DFT results

According to rev-vdW-DF2, the band of the antisymmetric Ge-H stretch of GeH3 bonded to Si (mixed with the antisymmetric Ge-H stretch of GeH3 bonded to Ge; 2 modes per cell) at the reacting site after the step Ge2H6(g) → GeH3* + GeH3* (at the two atoms of one dimer (bare Si and bare Ge)) on (2×1) Si(001) with H termination everywhere else (2.4 nm² supercell) (remark: the product may have lower forms) has an intensity-weighted centroid of the harmonic frequencies of 2060 1/cm.

At the rev-vdW-DF2 level, the band of the O-H stretch of hydrogen-bonded OH bonded to Si (the lower in wavenumber of 2 such; one mode per cell) at the reacting site before the step Sn-O-H* + HfCl4 → Sn-O-HfCl3* + HCl (earlier: SnCl4 binds at O-H and loses Cl as HCl, then H2O replaces the grafted group's Cl with OH, releasing HCl (three times)) on α-cristobalite SiO2(101) surface with 4.9 single silanol groups per nm² (1.6 nm² supercell) (remark: such values missed their lab check in r2SCAN+rVV10) shows a harmonic normal-mode frequency of 3236 1/cm.

At the r2SCAN+rVV10 level, the band of the antisymmetric N-H stretch of weakly hydrogen-bonded NH2 bonded to Si (4 modes per cell) at the reacting site before the step N-H* + HfCl4 → N-HfCl3* + HCl on β-phase Si3N4 (0001) surface with areal densities of 6.0 NH2/nm² and 6.0 NH/nm² (1.5 nm² supercell) (remark: such values missed their lab check in r2SCAN+rVV10) shows an intensity-weighted centroid of the harmonic frequencies of 3600 1/cm and a harmonic frequency with H replaced by D of 2654 1/cm.